1. monoclinic hafnium oxide (P2₁/c, no. 14), F dopant on an O site neighboring a Mg dopant on a Hf site, charge 0, spin 1/2, on the O site with 3 Hf at a mean 2.08 Å, about C1 symmetry, nucleus: Hf with 7 O at 2.03 to 2.22 Å, 2.17 Å from the atom with the most spin: DD-PBE0 on HSE06 geometries (remark: this charge is never the stable one; the isotropic part lacks core polarization) isotropic ¹⁷⁷Hf hyperfine coupling a -18.7 MHz, axial ¹⁷⁷Hf hyperfine coupling b (A∥ = a + 2b) -0.80 MHz
2. amorphous oxide of In and Zn in the atomic ratio 2:1, O atom (bonded to 4 In at 2.09 to 2.35 Å) (the lower in coupling of 2 such), defect-free, quenched sample 7: HSE06 on r2SCAN geometries (remark: such values missed their lab check; a learned potential made the glass) quadrupole coupling C_Q of ¹⁷O -2.53 MHz
3. bare InP(110), O atom (bonded to H and C; donating an H bond to O) of intact adsorbed hexafluoroacetylacetone (enol), coverage 0.68 per nm²: r2SCAN on r2SCAN+rVV10 geometries Bader charge of O (ground state) -1.21 e, Bader charge of O (with the core hole, counting its charge) -0.75 e, adsorbate's gain of Bader electrons with the core hole (which overstates the charge transfer) 0.40
4. amorphous oxide of In and Zn in the atomic ratio 1:2, O atom (of those within 4 Å) whose 1s level changes most at an O vacancy holding one H (charge -1; with two electrons trapped on metals): HSE06 ΔSCF on r2SCAN geometries (remark: not checked against measurements; a learned potential made the glass; without the cell's charged background, about 0.2 eV higher per unit of positive charge; most sites may ionize in a larger cell; some sites include a lasting rearrangement of the glass; most sites are probably less stable than at charge +1) core-level O 1s binding-energy shift (relative to its element's mean in the defect-free film, mean over 24 sites) -0.25 eV, core-level O 1s binding-energy shift (relative to its element's mean in the defect-free film, lowest of 24 sites) -1.13 eV, core-level O 1s binding-energy shift (relative to its element's mean in the defect-free film, highest of 24 sites) 0.49 eV, core-level O 1s binding-energy shift (relative to its element's mean in the defect-free film, mean over the 3 sites where it's bonded to 2 In and 1 Zn) -0.77 eV, core-level O 1s binding-energy shift (relative to its element's mean in the defect-free film, mean over the 7 sites where it's bonded to 2 In and 2 Zn) 0.05 eV, core-level O 1s binding-energy shift (relative to its element's mean in the defect-free film, mean over the 6 sites where it's bonded to 1 In and 3 Zn) -0.16 eV
5. magnesium aluminate (MgAl₂O₄) (Fd3̄m, no. 227), cleavage along the (100) plane, spinel structure, cut between atomic planes 0.90 Å apart, with O outermost on one side and Mg on the other: r2SCAN (remark: on a k-mesh that may miss the band edges) calculated band gap (at a rigid opening of 1.4 Å) 2.41 eV, calculated band gap (at a rigid opening of 1.9 Å) 1.01 eV, calculated band gap (at a rigid opening of 2.6 Å) 0.00 eV, calculated band gap (at a rigid opening of 3.6 Å) 0.00 eV
6. a-InGaZnO₄ with OH coverage of 6.9 nm⁻², N atom (bonded to H, C and Si, and to Ga of the surface) of intact adsorbed SiH2(NHtBu)2, coverage 0.43 per nm²: r2SCAN on r2SCAN+rVV10 geometries (remark: one small patch, and a learned potential made the glass; the surface is metastable, as it has a lower form; a bond of the surface opens) Bader charge of N (ground state) -1.42 e, Bader charge of N (with the core hole, counting its charge) -1.32 e, adsorbate's gain of Bader electrons with the core hole (which overstates the charge transfer) 0.27
7. Si on Al's site near the interface of amorphous Al2O3 on amorphous InGa3Zn2O8, 0.3 Å into the amorphous Al2O3 from interface 2, at a site bonded to 4 O, Fermi level at the VBM of amorphous InGa3Zn2O8, against Si and fcc Al: HISS (remark: one site in one model; a hybrid's energy for a metal is a doubtful reference; not checked against measurements) formation energy (charge +1) -3.04 eV
8. polar orthorhombic (Pca21) ZrO2 with Si on 3.12% of the cation sites and Sn on 3.12% of the cation sites, stress-free, one quasi-random Zr30SiSnO64 cell, uniform polarization reversal with oxygen crossing the cation planes, through Pbcm: PBEsol (remark: the same calculation in r2SCAN+rVV10 missed its lab check; real films switch at far lower fields) intrinsic coercive field from the path's steepest slope (forward) 16.1 MV/cm, intrinsic coercive field from the path's steepest slope (backward) 17.0 MV/cm